DFT results

Within DD-PBE0, fluorine incorporated in place of oxygen in an amorphous InGaZnO4 network quenched at 270 kelvin per picosecond (at an O site originally bonded to Ga at 1.88 Å, In at 2.08 Å, Zn at 2.28 Å, In at 2.36 Å) (remark: a learned potential made the glass; not checked against measurements; one site in one model; one of its charges may have a lower form; includes a lasting rearrangement of the glass) is found to have a transition level below conduction band (+1/-1) of -0.11 eV.